{"compound": "bare (110)-oriented NiAl surface", "system": "recoil ejection of Ni from the surface, kick along the outward normal to the Ni atom, which has 4 Ni-Ni and 6 Ni-Al bonds to the surface and lies 0.17 Å below the highest atom, 0.92 nm² cell at 0 K, one trajectory after a recoil of 6.227 eV", "method": "r2SCAN molecular dynamics", "magnetization integrated over the atomic spheres of the Ni at 13.19 fs [μB]": 0.00, "magnetization integrated over the atomic spheres of the Ni at 24.08 fs [μB]": 0.00, "magnetization integrated over the atomic spheres of the Ni at 38.38 fs [μB]": 0.90, "magnetization integrated over the atomic spheres of the Ni at 51.74 fs [μB]": 0.99, "magnetization integrated over the atomic spheres of the Ni at 71.09 fs [μB]": 1.07, "magnetization integrated over the atomic spheres of the Ni at 94.34 fs [μB]": 1.40}